Calculated properties

Crystal & Space group & Case & Functional & Bader charge of Al (ground state) [e] \\
\hline
InGaZnO4 & No. 10 & Al substitutional on Zn paired with a Mg substitutional on Zn, Ga and Zn ordered in rows, charge +1, atom: Al with 5 O at 1.79 to 2.23 Å, part of the defect & DFT (r2SCAN) & 2.50 \\